RPBE gives magnesium at the coherent heterophase boundary joining the (111) plane of iridium to the (0001) plane of ruthenium (one solute per 0.77 nm² of interface, lattice-matched at 1:1 surface cells with a 0° twist, mismatch strain of 0.5% and 0.5% taken up by Ru) (remark: the same calculation in r2SCAN missed its lab check; an idealized interface, with no sites tried inside the Ru; the conductor would break within itself first) a solute-induced change in the work of separation per solute atom in the Rice-Wang model, solute on the Ru side after fracture (negative = embrittling) of 0.05 eV. DFT-PBEsol predicts that substitutional Mo on Ni sites at the NiAl(110)/O-terminated α-quartz SiO2(0001) coincidence interface (one impurity atom per 1.74 nm², near-coincidence match of 15:8 surface cells, in-plane rotation 30°, misfit accommodated by straining SiO2 2.9% and 0.8%) (remark: the same calculation in r2SCAN missed its lab check; an idealized interface, with no sites tried inside the SiO2; the partner has distorted; the conductor would break within itself first; the fracture surfaces are metastable; the bare oxygen-rich face may have a lower form) has a ΔW_sep per solute atom (Rice-Wang), solute on the NiAl fracture surface, negative for embrittlement of 0.13 eV.